Formula & Case & Method & Remark & Result \\
\hline
zinc blende GaN with Zn on 16.7% of the cation sites and Zr on 16.7% of the cation sites & stress-free, one quasi-random Ga32Zn8Zr8N48 cell & PBEsol & not checked against measurements; sensitive to the k-mesh or electronic state & energy relative to the wurtzite phase 11.5 meV per formula unit \\
bare WC(0001), ending in W & tetrakis(dimethylamido)hafnium adsorbed, in-plane cell area 0.88 nm² & rev-vdW-DF2//r2SCAN+rVV10 & not checked against measurements & molecular adsorption energy (negative if bound) -3.59 eV \\